Calculated properties

| Formula | Space group | Theory | Remark | Energy of mixing from InGa2As3 and AlGa2As3 in the Imm2 structure [meV/atom] |
|---|---|---|---|---|
| AlInGa4As6 | Cm | PBEsol+D3(BJ) | doubtful: it includes the strain energy of another functional's geometry | 2.112 |